Simulation summary

Li₂MnGe in Fm3̄m by PBE → maximum on-site magnetic moment 3.88 μ_B, net magnetization 0.86 T, abs((N_↑ − N_↓)/(N_↑ + N_↓)) at EF 35 %, min(E_non-FM) − EFM 0.0 meV per magnetic atom
TiVRh in I4mm by r2SCAN → ρ 7.69 g/cc, energy above the convex hull of competing phases 88 meV atom⁻¹, cohesive energy per atom 5.42 eV per atom, total DOS at the Fermi energy 0.66 per eV per atom
RbCuCrS₄ in I4̄ by r2SCAN → average volume per atom 23.9 Å3/atom
SrFe2O4 in Cmmm by r2SCAN+U → net spin moment 0.00 Bohr magnetons per atom
LiAg₂SO₄ in I4/mmm by r2SCAN+D4 → formation energy per atom -1.22 eV per atom
scheelite-type rubidium perrhenate by optB86b-vdW → average volume per atom 18.7 Å3/atom
KMn2CuH6 in R32 by a learned potential, on a structure that the potential relaxed and DFT didn't → volume of the MLFF-optimized structure without DFT optimization 10.59 Å3/atom, MLIP formation energy (MLIP-relaxed structure, no DFT relaxation) 0.114 eV per atom, energy relative to competing phases from a machine-learning potential, on a geometry optimized with the potential but not with DFT 185 meV atom⁻¹
GaTaO₄ (gallium orthotantalate) in Cmmm, gap: HSE06, wavelength: 589, thickness: 500 by an independent-particle absorption spectrum (r2SCAN, shifted to HSE06's gap) → computed absorption onset relative to the band gap 0.64 eV, polarization anisotropy of the absorption onset 0.61 eV, abs. coeff. (589 nm) 0.00 per μm, theoretical maximum solar cell efficiency for a film 500 nm thick 0.0 %, optical constant n at 589 nm 2.14, birefringence Δn at 589 nm 0.183
Mn₅P₂Se₂ in P3̄m1 by r2SCAN+rVV10 → maximum on-site magnetic moment 4.33 μ_B, net magnetization 0.00 T, min(E_non-FM) − EFM -259 meV per magnetic atom
Sc₃Zr₃N₂S₄ in P3m1 by r2SCAN → formation energy per atom -1.99 eV per atom
MnTiF₅ in C2/c by r2SCAN+U → maximum on-site magnetic moment 4.18 μ_B, net magnetization 0.00 T, min(E_non-FM) − EFM -7 meV per magnetic atom
CaLaRu₄ in F4̄3m by PBE → formation energy per atom 0.04 eV per atom
Tl₃IrF₆ in P3̄m1 by r2SCAN → net spin moment 0.00 Bohr magnetons per atom
Cs2NaNbF6 in Fm-3m by HSE06 → computed band-gap energy 2.29 eV
KVP in P4/nmm by r2SCAN → formation energy per atom -0.64 eV per atom
BaSrDyNbO₆ in F4̄3m by HSE06 → average volume per atom 14.8 Å3/atom